Calculated properties

formula  space group  theory  remark  result
Ce3Th4O14  C2/m, #12  r2SCAN  -  magnetization M 0.0 μB per atom
Nb6InSb(211) surface  Pm-3, #200  r2SCAN  -  E_vac − EF 3.9 eV
Au3Tl2Te2  I213  r2SCAN  -  ρ(300 K) 66 μΩ-cm
MoZn6  C2/m, #12  r2SCAN  -  magnetization M 0.1 μB per atom
Y5Ge3  P63/mcm, #193  r2SCAN  -  r2SCAN λ⟨ω²⟩ with spin-orbit correction where applied 72 meV²; logarithmic average phonon frequency ω_log in r2SCAN, including any spin-orbit correction 13.3 meV
rock-salt tin antimonide  Fm-3m, #225  r2SCAN  with spin-orbit coupling  ΔE vs. competing phases 41 meV/atom
RhCd2Pb(210) surface  Fm-3m, #225  r2SCAN  perhaps lowered by a distortion  γ_surf 0.2 J/m2
Li2ZnSiSe4  I-42m, #121  r2SCAN+rVV10  -  incompressibility 44 GPa